Computed values

With the RPA on the bulk modulus (on r2SCAN's orbitals), we obtain for WCoB (No. 62) a bulk modulus by the RPA of 339 GPa.